Simulation summary

Calculations on the (W_Hf + Sc_Hf) complex in monoclinic HfO2 [P2_1/c, No. 14] (charge +2, spin 1/2, about C1 symmetry, nucleus: Sc with 7 O at 2.09 to 2.30 Å, part of the defect, 2.18 Å from the atom with the most spin) with DD-PBE0 on HSE06 geometries (remark: not checked against measurements; the sign means little, as η is near 1) yield a scandium-45 quadrupole coupling constant (QCC) of 9.59 MHz.